Calculated properties

HfCu4Cd (space group F-43m); DFT-HSE06; E_form -0.13 eV/atom
A-site-ordered perovskite Cu3O12V4Y; DFT-PBEsol (remark: doubtful); E_form -2.11 eV/atom